DFT results

Calculations on monoclinic Al₃InB₂P₂As₄ in No. 5 with PBE+D3(BJ) (remark: doubtful: it includes the strain energy of another functional's geometry) yield an energy of mixing from In2BPAs2 and Al2BPAs2 in the I-4m2 structure of 3.948 meV/atom.